Simulation summary

Task: estimate the RPBE//rev-vdW-DF2 result for the *Al(N(CH3)2)3 + *TiCl4 → *Al(N(CH3)2)3Cl + *TiCl3 step over the Al-terminated γ-TiAl (110) facet (remark: this method puts whole depositions too far uphill; may include the slab's own magnetism).
Answer: reaction energy (each species adsorbed separately) 0.36 eV

Task: estimate the ωB97M-V//r²SCAN+rVV10 result for the etch step *GaCl2 + *N + HF(g) + H2O(g) → *GaCl2-F + *N-H + H2O(g) (HF splitting its H-F bond over GaCl2 and N, with H2O as the proton's relay) on GaN(0001), with three Cl for every four top Ga atoms (cell area 1.05 nm²) (remark: not checked against measurements; other bonds change too; the polar slab has an unscreened field; the product isn't quite the equation's).
Answer: reaction energy (from the separated reactants to the separated products) 0.45 eV, reaction energy (from the separated reactants to the adsorbed products, before desorption) -0.53 eV and desorption energy of the gaseous product 0.98 eV

Q: What does ωB97M-V/SMD//B3LYP-D4 give for the aqueous oxidation of the Ge-H bond of Ge(SiH3)2F-H (a cluster model of SiGe) by peracetic acid (3 further explicit waters, etchant at 1 mol/L, multistep oxidation) (remark: this method missed its lab check; no saddle was found, so a constrained structure stands in for it)?
A: The electronic energy of the first transition state relative to the separated reactants (Ge-O forms) is -27.1 kJ/mol.

Task: estimate the LAK on r²SCAN geometries result for an H atom (neighbours In at 1.83 Å (which has 5 O), In at 2.18 Å (5 O), In at 2.44 Å (5 O); nearest O at 2.65 and 2.69 Å) at an O vacancy holding one H (charge +1; as H on metal; the missing O was bonded to 3 In and 1 Zn; nearest metals In at 1.9 Å, In at 2.2 Å, In at 2.3 Å, Ga at 3.5 Å and Zn at 3.5 Å) in amorphous indium gallium zinc oxide with an atomic ratio of In:Ga:Zn = 2:1:1 (remark: such values missed their lab check, which had only other elements; a learned potential made the glass; includes a lasting rearrangement of the glass).
Answer: quadrupole coupling C_Q of ²H 0.036 MHz and field-gradient asymmetry η 0.57

Task: estimate the r²SCAN result for self-trapped holes (a peroxide at charge +2) in amorphous In-Ga-Zn oxide (In:Ga:Zn = 10:1:1) (on atoms within a few Å of an O site at the top of the valence band, originally bonded to Ga at 1.89 Å, In at 2.10 Å, In at 2.25 Å, In at 2.38 Å) (remark: a learned potential made the glass; not checked against measurements, and a related check on crystals missed; a single hole may be bound too weakly; one site in one model; includes a lasting rearrangement of the glass).
Answer: transition level below conduction band (+2/+1) 0.84 eV and transition level above valence band (+2/+1) 0.29 eV

Q: What does HSE give for Mn incorporated on the Ti sublattice (MnTi) in anatase O2Ti (I41/amd) (chemical potentials referenced to the elemental phases) (remark: a hybrid suits this metal reservoir poorly; not checked against measurements)?
A: The formation energy with Fermi level at valence band top (charge -1) is 6.94 eV.

Q: What does PBE0-D3(BJ)//ωB97X-D3(BJ) give for the gas-phase dissociative electron attachment e⁻ + GeH2(GeH3) → GeH2 + GeH3⁻ (remark: not checked against measurements)?
A: The thermochemical threshold energy at 0 K is 0.45 eV.

Task: estimate the LAK on r²SCAN geometries result for an O atom (bonded to 1 In, 1 Ga and 2 Zn at 1.98 to 2.28 Å) in amorphous InGaZnO4 (defect-free, melt-quenched sample 2) (remark: such values missed their lab check; a learned potential made the glass).
Answer: quadrupole coupling C_Q of ¹⁷O -2.61 MHz